Computed values

PtGeSe (Pca21, no. 29); HLE17 (remark: doubtful: the gap is so narrow that the bands may be crossed or inverted); theoretical VBM–CBM gap: 0.03 eV
CaMg2As2 (P-3m1); HSE12; theoretical VBM–CBM gap: 2.15 eV
Al2LuYO6 (R-3, no. 148); DFT-HSE06; theoretical VBM–CBM gap: 6.28 eV
cesium lead trichloride (R-3c, no. 167), in the unit cell of CsPbBr3; DD-RSH-CAM; theoretical VBM–CBM gap: 4.36 eV
RhY2Ge (Amm2, no. 38), in the unit cell of Y2AuGe; DFT (LDA); theoretical VBM–CBM gap: 0.00 eV
Ag2CuSiTe4 (I-42m), +3% uniaxial strain along [001], other dimensions held; r²SCAN+SOC; theoretical VBM–CBM gap: 0.00 eV
ordered In0.25Al0.75As0.75P0.25 (Pm, no. 6); HSEsol; theoretical VBM–CBM gap: 1.70 eV
aluminum nitride (R3m, no. 160), uniaxial strain ε = +1.6% along [0001]; DFT-HSE06; theoretical VBM–CBM gap: 5.14 eV; vs lab value: unstrained AlN (2H, P63mc): band gap = 6.2 eV (direct)
AlB2-type TiB2 (P6/mmm), +1.2% biaxial strain in the (10-10) plane; DFT-PBEsol; theoretical VBM–CBM gap: 0.00 eV; vs lab value: unstrained TiB2 (P6/mmm): band gap = 0 eV (a metal, no gap)
Pd4Ti (I4/m, no. 87); r²SCAN+rVV10; theoretical VBM–CBM gap: 0.00 eV
Ir10ReMn (C2/m, no. 12); HSE12; theoretical VBM–CBM gap: 0.00 eV
silicon dioxide (C2, no. 5); HISS; theoretical VBM–CBM gap: 8.40 eV; vs lab value: SiO2 (phase not stated): band gap = 9.0 eV (indirect)